Computed values

The (102) surface of WReON3H2 (space group Pm) was studied in r2SCAN+rVV10 (remark: may be polar), where its surface energy equals 1.65 J/m^2.
The (010) surface of GdCuHg6Zn8Se8S8 (space group Cm) was studied in r2SCAN+rVV10, where its surface energy equals 0.53 J/m^2.
Within r2SCAN meta-GGA, the (100) surface of pyrochlore Bi2Pt2O7 is found to have a surface energy of 1.14 J/m^2.
Within r2SCAN meta-GGA, the (21-30) surface of Ca27SiC26Se9 (space group P3m1) (remark: perhaps lowered by a distortion) is found to have a surface energy of 0.87 J/m^2.
The (110) surface of double perovskite Sr2AlSbO6 was studied in r2SCAN meta-GGA, where its surface energy equals 1.59 J/m^2.
The (10-14) surface of MgNi7Ge4O16 (space group R-3m) was studied in r2SCAN meta-GGA (remark: may be polar), where its surface energy equals 1.58 J/m^2.
Within r2SCAN meta-GGA, the (101) surface of Tl3VO4 (space group I-42m) (alternate slab termination) (remark: perhaps lowered by a distortion) is found to have a surface energy of 0.00 J/m^2.
Within r2SCAN+rVV10, the (210) surface of ZnBeTe2 (space group Pna21) is found to have a surface energy of 0.46 J/m^2.
The (010) surface of beta-Li3TaO4 was studied in r2SCAN meta-GGA, where its surface energy equals 0.74 J/m^2.
The (0001) surface of LaNi2 (space group P63/mmc) (non-spin-polarized) was studied in r2SCAN meta-GGA, where its surface energy equals 1.09 J/m^2.
Within r2SCAN+rVV10, the (40-1) surface of In3Te2Se2 (space group C2/m) is found to have a surface energy of 0.36 J/m^2.
The (100) surface of Tm3Al5O12 (space group Ia-3d) (alternate slab termination) was studied in r2SCAN meta-GGA (remark: may be polar), where its surface energy equals 2.65 J/m^2.
The (100) surface of CsGeOF (space group Pna21) was studied in r2SCAN meta-GGA, where its surface energy equals 0.26 J/m^2.
Within r2SCAN+rVV10, the (11-23) surface of CuPt-ordered Ga2SbAs (space group R3m) is found to have a surface energy of 0.74 J/m^2.
The (120) surface of Sr4Mg2WTeO12 (space group P-1) was studied in r2SCAN+rVV10, where its surface energy equals 1.50 J/m^2.
Within r2SCAN meta-GGA, the (111) surface of L21 MnCo2As is found to have a surface energy of 1.80 J/m^2.
Within r2SCAN meta-GGA, the (100) surface of L12 Cu3Ag (space group Pm-3m) is found to have a surface energy of 1.42 J/m^2.
Within r2SCAN+rVV10, the (11-20) surface of CdZnTe2 (space group R3m) is found to have a surface energy of 0.36 J/m^2.
Within r2SCAN+rVV10, the (210) surface of Ag2CdGeS4 (space group Pna21) is found to have a surface energy of 0.41 J/m^2.
Within r2SCAN+rVV10, the (11-20) surface of In31NbSe32 (space group R3m) (remark: perhaps lowered by a distortion) is found to have a surface energy of 0.67 J/m^2.
Within r2SCAN meta-GGA, the (110) surface of AuAl (space group Pnma) is found to have a surface energy of 1.13 J/m^2.
The (10-11) surface of NiCuAs2 (space group P-3m1) (non-spin-polarized) was studied in r2SCAN meta-GGA, where its surface energy equals 1.06 J/m^2.
Within r2SCAN meta-GGA, the (112) surface of KBa7V4O16TeI (space group Cm) (remark: perhaps lowered by a distortion) is found to have a surface energy of 0.52 J/m^2.
Within r2SCAN+rVV10, the (100) surface of Be2GeTe4 (space group I-4) is found to have a surface energy of 0.49 J/m^2.
The (101) surface of Re2P (space group Pnma) was studied in r2SCAN meta-GGA, where its surface energy equals 2.10 J/m^2.
Within r2SCAN meta-GGA, the (20-21) surface of Nb2GeC MAX phase (space group P63/mmc) is found to have a surface energy of 2.06 J/m^2.
The (11-23) surface of 6H-BaTcO3 (space group P63/mmc) was studied in r2SCAN meta-GGA, where its surface energy equals 1.40 J/m^2.
Within r2SCAN meta-GGA, the (20-21) surface of BaAg35 (space group P-6m2) is found to have a surface energy of 0.79 J/m^2.
The (01-12) surface of CaNi4O8 (space group R-3m) was studied in r2SCAN+U+rVV10, where its surface energy equals 1.09 J/m^2.
The (100) surface of LiBN (space group Immm) was studied in r2SCAN+rVV10, where its surface energy equals 0.75 J/m^2.
The (100) surface of ScPtGe (space group Pnma) was studied in r2SCAN meta-GGA, where its surface energy equals 1.51 J/m^2.
Within r2SCAN+rVV10, the (100) surface of In4SbAs3 (space group P21/m) (remark: perhaps lowered by a distortion) is found to have a surface energy of 0.45 J/m^2.